tetragonal BaNi$_2$As$_2$ [I4/mmm], r2SCAN structure by LAK => specific Sharvin conductance, (001) plane 0.305 ×10¹⁵ S/m², specific Sharvin conductance, (100) plane 0.748 ×10¹⁵ S/m², specific Sharvin conductance, (110) plane 0.741 ×10¹⁵ S/m², specific Sharvin conductance, (101) plane 0.725 ×10¹⁵ S/m², specific Sharvin conductance, (111) plane 0.728 ×10¹⁵ S/m²
trigonal SrAl$_2$Ge$_2$ [P-3m1], r2SCAN structure by HSE06 (remark: its Fermi surface is small, so slight doping could change this greatly; it has a gap, or nearly one, in some functional, so may be no metal; it may really have a gap in this method) => specific Sharvin conductance, (0001) plane 0.00656 ×10¹⁵ S/m², specific Sharvin conductance, (10-10) plane 0.0122 ×10¹⁵ S/m², specific Sharvin conductance, (11-20) plane 0.0124 ×10¹⁵ S/m², specific Sharvin conductance, (10-11) plane 0.0115 ×10¹⁵ S/m²
SrNbO3 [Pnma], r2SCAN structure, axes a < c < b by r2SCAN+SOC => specific Sharvin conductance, (111) plane 0.495 ×10¹⁵ S/m²
Ba3Pt4Al4 [Cmcm], r2SCAN structure, axes b < a < c by r2SCAN+SOC => specific Sharvin conductance, (111) plane 0.206 ×10¹⁵ S/m²
Heusler LiNi$_2$Sn, r2SCAN structure by LAK (remark: the lattice has imaginary phonons at 295 K in one or more functionals) => specific Sharvin conductance, (001) plane 0.987 ×10¹⁵ S/m², specific Sharvin conductance, (110) plane 1.01 ×10¹⁵ S/m², specific Sharvin conductance, (111) plane 1.05 ×10¹⁵ S/m²
YPdGe [Imm2], r2SCAN structure, axes a < c < b by LAK => specific Sharvin conductance, (111) plane 0.375 ×10¹⁵ S/m²
tetragonal Zr$_2$Au [I4/mmm], r2SCAN structure by r2SCAN (remark: the lattice has imaginary phonons at 295 K in one or more functionals) => specific Sharvin conductance, (001) plane 0.357 ×10¹⁵ S/m², specific Sharvin conductance, (100) plane 0.388 ×10¹⁵ S/m², specific Sharvin conductance, (110) plane 0.374 ×10¹⁵ S/m², specific Sharvin conductance, (101) plane 0.384 ×10¹⁵ S/m², specific Sharvin conductance, (111) plane 0.375 ×10¹⁵ S/m²
orthorhombic HfCoP [Pnma], r2SCAN structure, axes b < a < c by r2SCAN (remark: its Fermi surface is small, so slight doping could change this greatly) => specific Sharvin conductance, (001) plane 0.0454 ×10¹⁵ S/m², specific Sharvin conductance, (100) plane 0.0390 ×10¹⁵ S/m², specific Sharvin conductance, (010) plane 0.0606 ×10¹⁵ S/m², specific Sharvin conductance, (110) plane 0.0566 ×10¹⁵ S/m², specific Sharvin conductance, (101) plane 0.0449 ×10¹⁵ S/m², specific Sharvin conductance, (011) plane 0.0583 ×10¹⁵ S/m²
tetragonal ZrGa [I4$_1$/amd], r2SCAN structure by r2SCAN+SOC => specific Sharvin conductance, (001) plane 0.218 ×10¹⁵ S/m², specific Sharvin conductance, (100) plane 0.449 ×10¹⁵ S/m², specific Sharvin conductance, (110) plane 0.424 ×10¹⁵ S/m², specific Sharvin conductance, (101) plane 0.443 ×10¹⁵ S/m², specific Sharvin conductance, (111) plane 0.422 ×10¹⁵ S/m²
hexagonal Mg$_3$Pd [P6$_3$/mmc], r2SCAN structure by HSE06 => specific Sharvin conductance, (0001) plane 0.810 ×10¹⁵ S/m², specific Sharvin conductance, (10-10) plane 0.757 ×10¹⁵ S/m², specific Sharvin conductance, (11-20) plane 0.735 ×10¹⁵ S/m², specific Sharvin conductance, (10-11) plane 0.793 ×10¹⁵ S/m²
orthorhombic RhBi$_3$ [Pnma], r2SCAN structure, axes b < a < c by r2SCAN (remark: without dispersion, so weakly bound layers or chains may lie too far apart) => specific Sharvin conductance, (111) plane 0.388 ×10¹⁵ S/m²
tetragonal Nb$_3$Ru$_5$B$_2$ [P4/mbm], r2SCAN structure by r2SCAN+SOC => specific Sharvin conductance, (001) plane 0.386 ×10¹⁵ S/m², specific Sharvin conductance, (100) plane 0.102 ×10¹⁵ S/m², specific Sharvin conductance, (110) plane 0.102 ×10¹⁵ S/m², specific Sharvin conductance, (101) plane 0.373 ×10¹⁵ S/m², specific Sharvin conductance, (111) plane 0.362 ×10¹⁵ S/m²
La3B2N4 [Immm], r2SCAN structure, axes a < b < c by PBEsol => specific Sharvin conductance, (111) plane 0.195 ×10¹⁵ S/m²
Pt3Ga [P4/mbm], r2SCAN structure by r2SCAN => specific Sharvin conductance, (001) plane 0.395 ×10¹⁵ S/m², specific Sharvin conductance, (100) plane 0.521 ×10¹⁵ S/m², specific Sharvin conductance, (110) plane 0.520 ×10¹⁵ S/m², specific Sharvin conductance, (101) plane 0.505 ×10¹⁵ S/m², specific Sharvin conductance, (111) plane 0.505 ×10¹⁵ S/m²
hexagonal ScRe$_2$ [P6$_3$/mmc], r2SCAN structure by r2SCAN => specific Sharvin conductance, (0001) plane 0.660 ×10¹⁵ S/m², specific Sharvin conductance, (10-10) plane 0.525 ×10¹⁵ S/m², specific Sharvin conductance, (11-20) plane 0.536 ×10¹⁵ S/m², specific Sharvin conductance, (10-11) plane 0.595 ×10¹⁵ S/m²
TiSi2-type TiGe$_2$, with a the shortest axis and c the longest by HSE06 (remark: not checked against measurements) => specific Sharvin conductance, (111) plane 0.523 ×10¹⁵ S/m², mean ballistic G/A, averaged over all planes 0.513 ×10¹⁵ S/m²
delta-Ni$_2$Si, r2SCAN structure, axes b < a < c by LAK => specific Sharvin conductance, (001) plane 0.592 ×10¹⁵ S/m², specific Sharvin conductance, (100) plane 0.664 ×10¹⁵ S/m², specific Sharvin conductance, (010) plane 0.624 ×10¹⁵ S/m², specific Sharvin conductance, (110) plane 0.658 ×10¹⁵ S/m², specific Sharvin conductance, (101) plane 0.667 ×10¹⁵ S/m², specific Sharvin conductance, (011) plane 0.621 ×10¹⁵ S/m²
orthorhombic NiSi [Pmmn], r2SCAN structure, axes a < b < c by LAK => specific Sharvin conductance, (111) plane 0.527 ×10¹⁵ S/m²
Pd3Pb2Te2 [Pmmn], r2SCAN structure, axes a < c < b by r2SCAN => specific Sharvin conductance, (111) plane 0.219 ×10¹⁵ S/m²
tetragonal LuCuAs$_2$ [P4/nmm], r2SCAN structure by PBEsol => specific Sharvin conductance, (001) plane 0.112 ×10¹⁵ S/m², specific Sharvin conductance, (100) plane 0.526 ×10¹⁵ S/m², specific Sharvin conductance, (110) plane 0.456 ×10¹⁵ S/m², specific Sharvin conductance, (101) plane 0.492 ×10¹⁵ S/m², specific Sharvin conductance, (111) plane 0.441 ×10¹⁵ S/m²
orthorhombic ZrNiH [Cmcm], r2SCAN structure, axes a < c < b by LAK => specific Sharvin conductance, (001) plane 0.769 ×10¹⁵ S/m², specific Sharvin conductance, (100) plane 0.917 ×10¹⁵ S/m², specific Sharvin conductance, (010) plane 0.354 ×10¹⁵ S/m², specific Sharvin conductance, (110) plane 0.879 ×10¹⁵ S/m², specific Sharvin conductance, (101) plane 0.855 ×10¹⁵ S/m², specific Sharvin conductance, (011) plane 0.731 ×10¹⁵ S/m²
orthorhombic Sc$_2$Os$_5$B$_4$ [Pbam], r2SCAN structure, axes c < a < b by r2SCAN => specific Sharvin conductance, (111) plane 0.139 ×10¹⁵ S/m²
orthorhombic Y$_3$In$_5$ [Cmcm], r2SCAN structure, axes b < a < c by HSE06 => specific Sharvin conductance, (001) plane 0.323 ×10¹⁵ S/m², specific Sharvin conductance, (100) plane 0.343 ×10¹⁵ S/m², specific Sharvin conductance, (010) plane 0.258 ×10¹⁵ S/m², specific Sharvin conductance, (110) plane 0.295 ×10¹⁵ S/m², specific Sharvin conductance, (101) plane 0.321 ×10¹⁵ S/m², specific Sharvin conductance, (011) plane 0.294 ×10¹⁵ S/m²
hexagonal YZn$_5$ [P6/mmm], r2SCAN structure by r2SCAN+SOC => specific Sharvin conductance, (0001) plane 0.506 ×10¹⁵ S/m², specific Sharvin conductance, (10-10) plane 0.495 ×10¹⁵ S/m², specific Sharvin conductance, (11-20) plane 0.515 ×10¹⁵ S/m², specific Sharvin conductance, (10-11) plane 0.560 ×10¹⁵ S/m²